First-principles data

| Crystal | Case | Method | Remark | Energy change on adsorption of the intact molecule (negative if bound) [eV] |
|---|---|---|---|---|
| amorphous SiO2 with a methylated surface, used as a model of SiOCH, having 2.8 Si-CH3 and 1.4 OH per square nanometer | bis(cyclopentadienyl)cobalt adsorbed, surface cell area 1.45 nm² | HSE06-D3(BJ)//r2SCAN+rVV10 | not checked against measurements; one patch of a glass that a learned potential made; the slab may have a lower form | -0.74 |
| β-Si3N4(0001) slab carrying 6.0 OH and 6.0 NH surface groups per nm² | bis(acetylacetonato)dioxomolybdenum adsorbed, surface cell area 1.50 nm² | ωB97M-V//r2SCAN+rVV10 | not checked against measurements; the slab has a lower form | -1.38 |
| W(110) (clean surface) | tetrakis(ethylmethylamido)hafnium adsorbed on a full inhibitor layer of butanal (bound by butanal → C4H7O* + ½ H2; 4.0 per nm²), less one molecule per cell,, surface cell area 1.48 nm² | rev-vdW-DF2//r2SCAN+rVV10 | not checked against measurements | -0.92 |
| Ru(0001) (clean surface) | HfCl4 adsorbed on a full inhibitor layer of 1,2,4-triazole (bound by triazole → C2H3N3*; 3.8 per nm²), surface cell area 1.57 nm² | r2SCAN+rVV10 | not checked against measurements | -2.68 |